Within PBE, orthorhombic O₄SnTi in Cmmm, orthorhombic (1 + 1 superlattice) is found to have a mean distance from Ti to its 6 nearest neighbours of 1.989 Å.